Al4 Cu1(10-11) in R-3m, 12.1 Å slab by r²SCAN => mean distance to the nearest neighbour 2.606 Å, distance between the film's outermost nuclei 11.21 Å, shortest distance between two atoms 2.491 Å
Ba2 Cu6 P3(10-10) in P-62m, 20.0 Å slab by r²SCAN (remark: doubtful: the cells may differ in a second way, such as a distortion that only some of them made, so their differences needn't come from the stated change) => mean distance to the nearest neighbour 2.457 Å, distance between the film's outermost nuclei 17.55 Å, shortest distance between two atoms 2.218 Å
Cr1 S8 Sb3 in R-3m, atomically thin sheet, 1L by r2SCAN+rVV10 => mean distance to the nearest neighbour 2.477 Å, height between the outermost atoms 3.118 Å, lattice constant a 7.230 Å
Ti2PdCu2Zn2 in R-3m, (10-11) surface, 10.8 Å film by GGA-PBEsol => mean distance to the nearest neighbour 2.474 Å, distance between the film's outermost nuclei 9.794 Å, shortest distance between two atoms 2.421 Å